{"formula": "AuGeAs2", "sg": "No. 12", "case": "+1.5% biaxial strain in the (010) plane", "xc": "PET-OMat-S (machine-learned potential)", "min. optical phonon freq. at Γ (imag. as negative) [cm-1]": -47.64}